First-principles data

Formula & Symmetry & System & Functional & Energy relative to the unstrained cell [meV/atom] & Mean in-plane stress, positive in tension [GPa] \\
\hline
LiNiO6Cl & P312 & +2% biaxial strain in the (11-20) plane & PET-MAD-S 1.6 (machine-learned potential) & 4.298 & 3.484 \\